First-principles data

r²SCAN gives TaPtGa (space group F-43m) a high-frequency dielectric constant of 18.4, a lattice contribution to the static dielectric constant of 5.41, a refr. index of 4.29, a birefringence Δn of 0.000, an optical reflectivity at photon energies below E_g of 0.387 and an electronic polarizability of 11.1 Å³ per formula unit.
HSE06 predicts that half-Heusler HfPtSn has a high-frequency dielectric constant of 14.0, a refr. index of 3.75, a birefringence Δn of 0.000, an optical reflectivity at photon energies below E_g of 0.335 and an electronic polarizability of 12.4 Å³ per formula unit.
HSE06 gives CsNH2SO3 (space group Pnma) a high-frequency dielectric constant of 2.29, a refr. index of 1.51, a birefringence Δn of 0.028, an optical reflectivity at photon energies below E_g of 0.042 and an electronic polarizability of 8.64 Å³ per formula unit.
r²SCAN gives Tb3Si2S8I (space group C2/c) a high-frequency dielectric constant of 6.09, a lattice contribution to the static dielectric constant of 9.02, a refr. index of 2.47, a birefringence Δn of 0.034, an optical reflectivity at photon energies below E_g of 0.179 and an electronic polarizability of 47.6 Å³ per formula unit.
HSE06 predicts that Sr4TiRuO8 (space group #65) has a high-frequency dielectric constant of 4.54, a refr. index of 2.13, a birefringence Δn of 0.045, an optical reflectivity at photon energies below E_g of 0.131 and an electronic polarizability of 24.8 Å³ per formula unit.
r²SCAN predicts that K4CaU3O12 (space group #229) (remark: has imaginary modes) has a high-frequency dielectric constant of 4.12, a lattice contribution to the static dielectric constant of 10.4, a refr. index of 2.03, a birefringence Δn of 0.000, an optical reflectivity at photon energies below E_g of 0.116 and an electronic polarizability of 38.8 Å³ per formula unit.
HSE06 gives La2NCl3 (space group #72) a high-frequency dielectric constant of 3.93, a refr. index of 1.98, a birefringence Δn of 0.094, an optical reflectivity at photon energies below E_g of 0.109 and an electronic polarizability of 17.5 Å³ per formula unit.
r²SCAN predicts that SrAlSi5O2N7 (space group P1) has a high-frequency dielectric constant of 3.61, a lattice contribution to the static dielectric constant of 8.43, a refr. index of 1.90, a birefringence Δn of 0.042, an optical reflectivity at photon energies below E_g of 0.096 and an electronic polarizability of 21.7 Å³ per formula unit.
r²SCAN and r²SCAN+rVV10 predicts that KZnAs (space group #187) has a high-frequency dielectric constant of 8.24, a lattice contribution to the static dielectric constant of 3.30, a refr. index of 2.87, a birefringence Δn of 1.200, an optical reflectivity at photon energies below E_g of 0.234 and an electronic polarizability of 13.1 Å³ per formula unit.
r²SCAN+U and HSE06 predicts that Ba2VOF6 (space group #9) has a high-frequency dielectric constant of 2.60, a lattice contribution to the static dielectric constant of 7.54, a refr. index of 1.61, a birefringence Δn of 0.117, an optical reflectivity at photon energies below E_g of 0.055 and an electronic polarizability of 12.7 Å³ per formula unit.
r²SCAN+U and HSE06 gives AgMnVO4 (space group Pnma) a high-frequency dielectric constant of 4.59, a lattice contribution to the static dielectric constant of 10.8, a refr. index of 2.14, a birefringence Δn of 0.036, an optical reflectivity at photon energies below E_g of 0.132 and an electronic polarizability of 11.4 Å³ per formula unit.
HSE06 gives La3Ga5O12 (space group #230) a high-frequency dielectric constant of 3.77, a refr. index of 1.94, a birefringence Δn of 0.000, an optical reflectivity at photon energies below E_g of 0.103 and an electronic polarizability of 29.1 Å³ per formula unit.
HSE06 predicts that Na2UTeO7 (space group Ama2) has a high-frequency dielectric constant of 3.41, a refr. index of 1.85, a birefringence Δn of 0.075, an optical reflectivity at photon energies below E_g of 0.088 and an electronic polarizability of 15.7 Å³ per formula unit.
r²SCAN predicts that Bi2CuSbO6 (space group #14) has a high-frequency dielectric constant of 6.13, a refr. index of 2.48, a birefringence Δn of 0.136, an optical reflectivity at photon energies below E_g of 0.180, an electronic polarizability of 20.6 Å³ per formula unit and a highest LO frequency of the IR-active modes of 645 cm^-1.
r²SCAN+U and HSE06 predicts that SrMnF4 (space group #88) has a high-frequency dielectric constant of 2.18, a refr. index of 1.48, a birefringence Δn of 0.003, an optical reflectivity at photon energies below E_g of 0.037, an electronic polarizability of 5.93 Å³ per formula unit and a highest LO frequency of the IR-active modes of 476 cm^-1.
HSE06 gives graftonite-type Mn3(PO4)2 a high-frequency dielectric constant of 2.93, a refr. index of 1.71, a birefringence Δn of 0.022, an optical reflectivity at photon energies below E_g of 0.069 and an electronic polarizability of 14.6 Å³ per formula unit.
r²SCAN and r²SCAN+rVV10 predicts that CuC2N3 (space group #63) has a high-frequency dielectric constant of 4.40, a lattice contribution to the static dielectric constant of 1.20, a refr. index of 2.10, a birefringence Δn of 0.918, an optical reflectivity at photon energies below E_g of 0.125 and an electronic polarizability of 9.65 Å³ per formula unit.
HSE06 gives LuScO3 (space group #62) a high-frequency dielectric constant of 4.09, a refr. index of 2.02, a birefringence Δn of 0.047, an optical reflectivity at photon energies below E_g of 0.114 and an electronic polarizability of 7.21 Å³ per formula unit.
HSE06 predicts that Sr2Sb2O2Te3 (space group #12) has a high-frequency dielectric constant of 13.9, a refr. index of 3.73, a birefringence Δn of 2.197, an optical reflectivity at photon energies below E_g of 0.333 and an electronic polarizability of 47.0 Å³ per formula unit.
r²SCAN and r²SCAN+rVV10 gives InVTe2O8 (space group #14) a high-frequency dielectric constant of 4.47, a lattice contribution to the static dielectric constant of 12.7, a refr. index of 2.11, a birefringence Δn of 0.193, an optical reflectivity at photon energies below E_g of 0.128 and an electronic polarizability of 21.3 Å³ per formula unit.
HSE06 predicts that WMoSeS3 (space group #187) has a high-frequency dielectric constant of 11.1, a refr. index of 3.34, a birefringence Δn of 1.384, an optical reflectivity at photon energies below E_g of 0.290 and an electronic polarizability of 20.7 Å³ per formula unit.
r²SCAN+U and HSE06 predicts that NaLiNi(PO4)F (space group #14) has a high-frequency dielectric constant of 2.58, a lattice contribution to the static dielectric constant of 4.41, a refr. index of 1.61, a birefringence Δn of 0.028, an optical reflectivity at photon energies below E_g of 0.054 and an electronic polarizability of 7.83 Å³ per formula unit.
r²SCAN and r²SCAN+rVV10 gives paraelectric SbSI a high-frequency dielectric constant of 9.05, a lattice contribution to the static dielectric constant of 110, a refr. index of 3.01, a birefringence Δn of 0.949, an optical reflectivity at photon energies below E_g of 0.251 and an electronic polarizability of 15.7 Å³ per formula unit. Measurements on SbSI (phase not stated) find an electronic permittivity of 10 (along c, 295 K) and a refractive index of 3.8 (single crystal, greatest principal value, typical value).
r²SCAN gives LaP5 (space group #11) a high-frequency dielectric constant of 12.0, a lattice contribution to the static dielectric constant of 4.02, a refr. index of 3.47, a birefringence Δn of 0.215, an optical reflectivity at photon energies below E_g of 0.305 and an electronic polarizability of 24.7 Å³ per formula unit.